Task: estimate the PBEsol on HSE06 geometries result for a Si dangling bond (backed by two Ge and one O) with added Cl (charge 0; 0.5 Å into the amorphous SiO2 from the Si0.75Ge0.25/SiO2 interface at the channel's lower face; nearest its centre are Si at 1.0 Å, Cl at 1.0 Å and O at 2.1 Å) in a stack of HfO2 with an interfacial layer of SiO2 on Si0.75Ge0.25(001) strained to match silicon (remark: atoms' shifts narrowly missed their lab check; one small model of the interface; the alloy is an ordered stand-in).
Answer: defect-induced Si 2p BE shift in the initial-state approximation (one atom, 3.7 Å from the defect center) 0.01 eV, defect-induced O 1s BE shift in the initial-state approximation (one atom, 3.9 Å from the defect center) -0.07 eV, defect-induced Si 2p BE shift in the initial-state approximation (one atom, 3.9 Å from the defect center) 0.02 eV, defect-induced O 1s BE shift in the initial-state approximation (one atom, 4.0 Å from the defect center) -0.01 eV, defect-induced Si 2p BE shift in the initial-state approximation (one atom, 4.2 Å from the defect center) -0.06 eV and defect-induced O 1s BE shift in the initial-state approximation (one atom, 4.3 Å from the defect center) 0.03 eV

Task: estimate the PBEsol on HSE06 geometries result for P on Si's site with added H (charge 0; 3.2 Å into the Si from the interface; nearest its centre are H at 1.1 Å, P at 1.1 Å and Si at 2.4 Å) in a stack of (001)Si/SiO2 structure (remark: atoms' shifts narrowly missed their lab check; one small model of the interface).
Answer: defect-induced Si 2p BE shift in the initial-state approximation (one atom, 2.4 Å from the defect center) -0.37 eV, defect-induced Si 2p BE shift in the initial-state approximation (one atom, 2.5 Å from the defect center) 0.33 eV, defect-induced Si 2p BE shift in the initial-state approximation (one atom, 2.6 Å from the defect center) 0.23 eV, defect-induced Si 2p BE shift in the initial-state approximation (one atom, 3.1 Å from the defect center) 0.10 eV, defect-induced Si 2p BE shift in the initial-state approximation (one atom, 3.4 Å from the defect center) 0.00 eV and defect-induced O 1s BE shift in the initial-state approximation (one atom, 3.4 Å from the defect center) -0.03 eV

Task: estimate the PBEsol on HSE06 geometries result for a C vacancy (charge -2; 6.4 Å into the 4H-SiC from the interface at the Si face (0001) of 4H-SiC; nearest its centre are Si at 1.2 Å, Si at 1.9 Å and Si at 1.9 Å) in a stack of SiO2 on the {0001} faces of 4H-SiC (remark: atoms' shifts narrowly missed their lab check; one small model of the interface).
Answer: defect-induced Si 2p BE shift in the initial-state approximation (one atom, 1.2 Å from the defect center) -0.83 eV, defect-induced initial-state Si 2p binding-energy shift averaged over 3 atoms 1.9 Å from the defect center -1.24 eV, defect-induced chemical shift of the carbon 1s binding energy (initial state, one atom, 3rd highest value among 3 environments at 3.0 Å from the defect centre) -1.04 eV, initial-state C 1s binding-energy shift caused by the defect, mean over 2 atoms 3.0 Å from the defect's centre, the 2nd highest in value of 3 sorts there -0.94 eV, initial-state C 1s binding-energy shift caused by the defect (mean over 3 atoms 3.0 Å from the defect's centre, the highest in value of 3 sorts there) -0.47 eV and defect-induced C 1s BE shift in the initial-state approximation (one atom, 3.1 Å from the defect center) -0.86 eV

Q: What does PBEsol on HSE06 geometries give for an N vacancy with added 2 F (charge 0; spin moment 1 μB; at the interface; nearest its centre are F at 1.2 Å, F at 1.2 Å and Si at 1.9 Å) in a stack of (001)Si/Si3N4 structure (remark: atoms' shifts narrowly missed their lab check; one small model of the interface)?
A: The defect-induced ΔEB(Si 2p) (initial state, one atom 3.0 Å from the defect center, lower of 2 distinct values there) is 0.17 eV, the defect-induced chemical shift of the silicon 2p binding energy (initial state, one atom, higher-valued of 2 environments at 3.0 Å from the defect centre) is 0.26 eV, the defect-induced N 1s BE shift in the initial-state approximation (one atom, 3.3 Å from the defect center) is 0.29 eV, the defect-induced initial-state Si 2p binding-energy shift averaged over 2 atoms 3.7 Å from the defect center is 0.16 eV, the defect-induced initial-state N 1s binding-energy shift averaged over 2 atoms 3.7 Å from the defect center is 0.06 eV and the defect-induced Si 2p BE shift in the initial-state approximation (one atom, 3.8 Å from the defect center) is -0.20 eV.